| Formula | Case | Functional | Remark | Decadic logarithm of the uptake rate ratio r(Mo(110))/r(Si3N4) at 250 °C | Decadic logarithm of the uptake rate ratio r(Mo(110))/r(Si3N4) at 400 °C | Decadic logarithm of the uptake rate ratio r(Mo(110))/r(Si3N4) at 550 °C |
|---|---|---|---|---|---|---|
| clean Mo(110) vs. a-Si3N4 bearing 4.3 NH2/nm² and 4.3 NH/nm² | initial uptake of MoCl5 after the inhibitor C6H6 (100 Pa; a layer with a one-molecule gap in each cell wherever it stays), precursor partial pressure 10 Pa | transition-state theory on optB88-vdW//r2SCAN+rVV10 (no better than guessing on published processes) | r2SCAN+rVV10 missed its lab check on sticking probabilities; first steps on ideal surfaces, not a film's selectivity; one patch of a glass that a learned potential made; the slab has a lower form; this approach missed its lab check on selectivity; uptake on Mo(110) may be too high; uptake on Si3N4 may be too high | 0.0 | 0.0 | 0.4 |